First-principles data

compound; symmetry; theory; remark; heat of formation [eV per atom]
trigonal W5MoN6; P3m1; rVV10; doubtful: it includes the strain energy of another functional's geometry; -0.1
triclinic Li2AlGaSe2Te2; P1; PET-OMAD-S (machine-learned potential); -; -0.7
trigonal Ta2Re2S5Te3; P3m1; HSE06+D3(BJ); doubtful: it includes the strain energy of another functional's geometry; -0.6
orthorhombic lanthanum scandate; Imma; DFT-r2SCAN; -; -3.9
tetragonal LiCu2SbS4; I-42m; N12; -; -0.4
tetragonal Ce2Pt4ZnSn3; P-4m2; DFT-r2SCAN; doubtful: it includes the strain energy of another functional's geometry; -0.8
NbWCo10; P312; DFT-r2SCAN; -; 0.1
monoclinic CuHgInTe3; Cm; DFT-PBEsol; -; -0.2
tetragonal Ca6CTeCl6; P4/mmm; DFT (LDA); -; -2.0
rhombohedral Mg3CdGeO6; R3m; DFT-PBEsol; -; -1.9
SrPd3Li2; P6/mmm; SCAN; -; -0.6
MgPd5In2; I4/mmm; PET-MAD-S 1.6 (machine-learned potential); -; -0.6
orthorhombic SnHg3Se2Te2; Cmm2; WC; doubtful: it relaxed to a cell whose proportions differ from the given one's by over 8%; -0.2
tetragonal PbCdTe2; P4/mmm; DFT-PBEsol; -; -0.1
orthorhombic FrKMnF5; Pmmm; DFT-r2SCAN; -; -3.0
orthorhombic Sn3SiO8; C222; DFT-HSE06; -; -1.8
Pt4NiCd; P4/mmm; DFT-PBEsol; -; -0.1
hexagonal LiSr2AgP2; P-6m2; SOGGA11; -; -1.0
C6GeSi5; P3m1; DFT-HSE06; doubtful: it includes the strain energy of another functional's geometry; 0.5
tetragonal TiTa2Fe3; P4/mmm; DFT (LDA); -; -0.3
orthorhombic Ni6AgAl2; Fmmm; DFT-PBEsol; -; -0.2
rhombohedral Ni2CuAl4; R3m; DFT-PBEsol; -; -0.2
monoclinic Hg2Tl4SeTe; P2/m; DFT-r2SCAN; -; -0.3
tetragonal ZrNiCuSi2; I-4m2; RPA@r2SCAN; -; -0.6